Simulation summary

Crystal & Space group & System & Method & Remark & on-site spring constant k$_{min}$ of tungsten in the most compliant direction [eV/Å²] & Middle eigenvalue of the on-site force-constant matrix of W [eV/Å²] & on-site spring constant k$_{max}$ of tungsten in the direction of greatest stiffness [eV/Å²] \\
\hline
4H-carborundum & P6$_{3}$mc, no. 186 & W substituting for C, 4H polytype, off-site W_C(h) resembling W_i next to V_C, charge state +3, 1 unpaired electron & HSE06 & from a small supercell, whose images affect the defect strongly & 23.4 & 39.5 & 41.1 \\